Task: estimate the transition-state theory on HSE06-D3(BJ)//r2SCAN+rVV10 result for the reaction O-H* + SiMe2Cl2 → O-SiMe2Cl* + HCl (SiMe2Cl2 = dichlorodimethylsilane) on methylated amorphous SiO2 (a model of SiOCH), with 2.8 Si-CH3 and 1.4 OH per nm² (1.45 nm² cell, gas at 10 Pa) (remark: not checked against measurements; one patch of a glass that a learned potential made; the slab may have a lower form).
Answer: Arrhenius-form activation energy for release of the gaseous product from the surface at 250 °C 0.25 eV and log10(k$_{des}$/s⁻¹) of the gaseous product at 250 °C 12.2